compound & case & theory & remark & infrared band strength per cell for out-of-plane polarisation [km/mol] \\
\hline
α-cristobalite SiO$_2$(101) slab bearing 4.9 single silanols (≡Si-OH) per square nanometer of surface & band of the Zr-N stretch of N bonded to two C and Zr (mixed with the rock of CH3 bonded to N; the higher in wavenumber of 2 such; one mode per cell) at the reacting site after the step O-SiMe3* + ZrCp(NMe2)3 → O-Zr(C5H5)(NMe2)2* + SiMe3(NMe2) (earlier: SiMe3(NMe2) binds at O-H and loses NMe2 as HNMe2), 1.6 nm² per periodic cell & rev-vdW-DF2 & not checked against measurements; the product may have lower forms & 0.4 \\